Simulation summary

When In3AlSn4 [Cmmm, No. 65] is calculated with MS-PBEl, the DOS within ~0.2 eV of E_F is 0.499 states/eV per atom. We ran rMS-RPBEl on CoAl3 [P6_3/mmc, No. 194] ([0001] axis strained uniaxially by +0.75%) and found that its DOS within ~0.2 eV of E_F is 0.214 states/eV per atom, its elastic strain energy is 0.645 meV atom⁻¹ and its uniaxial stress (tension positive) is 2.038 GPa. We ran DFT (r2SCAN) on MoCl3 [Pm-3m, No. 221] (under 0.5 GPa pressure) and found that its DOS within ~0.2 eV of E_F is 1.169 states/eV per atom and its mean carrier speed at the Fermi energy is 3.611 10⁵ m/s. When RuNiSi [P4/nmm] is calculated with rMS-RPBEl, the DOS within ~0.2 eV of E_F is 0.737 states/eV per atom, the spin polarization P close to the Fermi level is -24.20 % and the highest spin moment of any atom is 0.985 μB.